Computed values

Calculations on YInSi2O7 (C2) with revPBE yield a direction-averaged hole mass mh (harmonic mean) of 2.515 m_e.

With r2SCAN meta-GGA, we obtain for Cd2 Hg1 S2 Se1(010) (Cm, no. 8) (film thickness 6.2 Å) a CBM depth below vacuum of 4.21 eV.